{"formula": "interstitial H near the interface of pseudomorphic Si on Si0.75Ge0.25(001)", "case": "d = 6.8 Å into Si from interface 1, 2-fold Si coordination for q = +1, 1-fold for q = -1", "xc": "HSE06", "remark": "one site in one model", "net spin moment, q = 0 [Bohr magnetons]": 1, "nearest-neighbour distance of the H atom (H–Si), q = 0 [Å]": 1.630, "net atomic charge on the H atom from IAO population analysis, charge state 0 [e]": -0.11, "largest atomic Hirshfeld spin population, on Si, charge state 0 [Bohr magnetons]": 0.18}
{"formula": "an O vacancy near the interface of orthorhombic HfO2(100) on amorphous Al2O3", "case": "0.8 Å into the orthorhombic HfO2 from interface 1, at a site bonded to 1 Al + 2 Hf", "xc": "HSE06", "remark": "one site in one model", "net spin moment, q = 0 [Bohr magnetons]": 0.00, "d_min(Al-Hf) across the vacancy, q = 0 [Å]": 2.89}
{"formula": "interstitial O near the interface of SiO2 on Si(110)", "case": "5.7 Å into the amorphous SiO2 from interface 2, bonded to 1 H + 1 O at charge 0, bonded to 1 H + 1 Si at charge -2", "xc": "HSE06", "remark": "one site in one model; the defect moves or rebonds away from this site", "net spin moment, q = 0 [Bohr magnetons]": 0.00, "nearest-neighbour distance of the O atom (O–H), q = 0 [Å]": 0.965, "net atomic charge on the O atom from IAO population analysis, charge state 0 [e]": -0.40}
{"formula": "an N vacancy with added H near the interface of Si3N4 on the polar faces of GaN", "case": "6.0 Å into the GaN from interface 2, the N face, (000-1), of GaN against Si3N4", "xc": "HSE06", "remark": "one site in one model", "net spin moment, q = 0 [Bohr magnetons]": 0.00, "nearest-neighbour distance of the H atom (H–Ga), q = 0 [Å]": 1.675, "net atomic charge on the H atom from IAO population analysis, charge state 0 [e]": -0.18}
{"formula": "N_C defect near the polar-face SiO2/4H-SiC interface", "case": "1.5 Å deep in 4H-SiC from interface 1, SiO2 on the (0001) Si face, 4-fold Si-coordinated site", "xc": "HSE06", "remark": "one site in one model", "net spin moment, q = 0 [Bohr magnetons]": 1, "nearest-neighbour distance of the N atom (N–Si), q = 0 [Å]": 1.775, "net atomic charge on the N atom from IAO population analysis, charge state 0 [e]": -1.03, "largest atomic Hirshfeld spin population, on Si, charge state 0 [Bohr magnetons]": 0.49}
{"formula": "tin substituting for tungsten next to one hydrogen adatom in free-standing monolayer 2H-WSe2", "xc": "HSE06", "remark": "the same atoms are lower as another defect; the spin is unsure; may be a broken-symmetry spin state; such sites, shapes and spins missed their lab check", "total spin magnetization for charge state +1 [Bohr magnetons]": 0.0}
{"formula": "an extra Sb atom in hydrogenated amorphous silicon, with 10% H", "case": "charge +1, mean over cells' lowest sites", "xc": "r2SCAN", "remark": "a learned potential made the glass", "net spin magnetization [Bohr magnetons]": 0.0}
{"formula": "N on O's site with added F near the interface of amorphous SiO2 on amorphous InGaZnO4", "case": "1.3 Å into the amorphous InGaZnO4 from interface 1", "xc": "HSE06", "remark": "one site in one model; its depth differs with its charge", "net spin moment, q = +1 [Bohr magnetons]": 1, "largest atomic Hirshfeld spin population, on N, charge state +1 [Bohr magnetons]": 0.53}
{"formula": "single As vacancy near where Al2O3 meets the In-terminated (001) face of InAs", "case": "IF 1, upper cation-terminated (001) InAs face against Al2O3, depth 2.0 Å in InAs, NN: 4 In", "xc": "HSE06", "remark": "one site in one model; the defect moves or rebonds away from this site", "net spin moment, q = +3 [Bohr magnetons]": 0.00, "smallest In-In interatomic distance across the vacant site (charge state +3) [Å]": 4.19}
{"formula": "V_O–S complex near the a-La2O3/a-SiO2 interface", "case": "1.8 Å deep in a-La2O3, measured from interface 1", "xc": "HSE06", "remark": "one site in one model; the defect moves or rebonds away from this site; its depth differs with its charge", "net spin moment, q = +2 [Bohr magnetons]": 0.00, "nearest-neighbour distance of the S atom (S–O), q = +2 [Å]": 1.701, "net atomic charge on the S atom from IAO population analysis, charge state +2 [e]": -0.01}
{"formula": "interstitial H near the interface of HfO2 on In-terminated InP(001)", "case": "4.3 Å into the amorphous HfO2 from interface 1, the upper cation-terminated (001) face of InP against HfO2, bonded to 1 O at charge +1, bonded to 3 Hf at charge -1", "xc": "HSE06", "remark": "one site in one model", "net spin moment, q = +1 [Bohr magnetons]": 0.00, "nearest-neighbour distance of the H atom (H–O), q = +1 [Å]": 0.964, "net atomic charge on the H atom from IAO population analysis, charge state +1 [e]": 0.38}
{"formula": "one NO molecule on free-standing graphene with a six-atom hole (one ring) whose 6 rim atoms each carry one H", "case": "in its physisorption well", "xc": "rev-vdW-DF2 on r2SCAN+rVV10 geometries", "total magnetic moment μ_tot (spin contribution) [Bohr magnetons]": 1}